TM gives triclinic C₂₆H₂₆I₂N₂S₃ in P-1 a computed minimum direct band gap of 1.022 eV. r2SCAN+D3(BJ) predicts that rhombohedral MgSnN₂ (magnesium tin nitride) in R-3m has a formation enthalpy of -0.52 eV per atom. OFR2 predicts that Fe6CN2 in P-31m (at 20 GPa) has a computed band gap of 0.00 eV. r2SCAN gives orthorhombic TiCoRhSi in Cmmm (at 5 GPa) a longest Si–neighbour distance in the first coordination sphere of 2.875 angstrom and a (V − V0)/V0 of -2.042 %. PET-MAD-S 1.6 (machine-learned potential) predicts that Ti6IrCu in I4/mmm has a volume of 15.8 Å3/atom. r2SCAN predicts that rhombohedral W₂Co₃Cu in R-3m (on the lattice of Nb2Co3Cu) has a DOS near EF (about ±0.2 eV) of 0.865 states/eV per atom, a spin polarization ratio near the Fermi energy of -30.18 %, a VRH shear modulus G of 70.80 GPa, a modulus of elasticity (Hill average) of 192.6 GPa, an elastic stiffness constant C11 of 331.1 GPa and an elastic stiffness constant C12 of 192.1 GPa. r2SCAN gives NaRhBr6 in R-3 a crystallographic density Dx of 4.566 g/cc, an average nearest-neighbour interatomic distance of 2.530 angstrom, a cell parameter a of 6.701 angstrom and a mean first-shell distance at the Br site of 2.470 angstrom. r2SCAN+D3(BJ) gives monoclinic NbSn₂S₆ in C2/m (+1.5% uniaxial strain along [001]) a cell parameter a of 13.22 angstrom, a lattice parameter b of 3.548 angstrom, a cell length c of 8.839 angstrom, a crystallographic density Dx of 4.314 g/cc, an average nearest-neighbour interatomic distance of 2.508 angstrom and a minimum first-shell distance around Nb of 2.471 angstrom. PBEsol gives hexagonal MnGa₂Al₆ in P-62c a longitudinal wave speed cL in a polycrystal of 6.492 km s⁻¹, a polycrystalline shear wave velocity of 3.854 km s⁻¹ and an elastic Debye temperature θD of 511.6 K. r2SCAN gives trigonal Co₇Ni₂ in P-31m a total magnetic moment per atom of 1.57 μB/atom. r2SCAN predicts that rhombohedral Zr₃TaC₂N₂ in R-3m (-1% biaxial strain in the (0001) plane) has a perpendicular strain ε⊥ along the (0001) normal of 0.685 %. WC gives CsK2Au3Sb2 in R-3m a volume of 30.9 Å3/atom. r2SCAN predicts that tetragonal Cs₃TaSe₄ in I-42m (at 1.5 GPa) has a computed band gap of 2.50 eV. LDA predicts that YAgCuGa in F-43m has a DOS near EF (about ±0.2 eV) of 0.320 states/eV per atom and an avg. Fermi velocity vF of 7.187 10⁵ m/s. PET-MAD-S 1.6 (machine-learned potential) gives CuTePSe in R3m (remark: without LO-TO splitting) an ω_max(Γ) of 314 cm-1. rev-vdW-DF2 predicts that Ga3AlSe2S2 in P3m1 (+2.4% uniaxial strain along [1-100], other dimensions held) has a directional harmonic mean hole mass ⟨1/mh*⟩⁻¹ of 0.353 m_e, an E_strained − E_unstrained of 3.765 meV atom⁻¹ and a uniaxial stress (tension positive) of 2.270 GPa.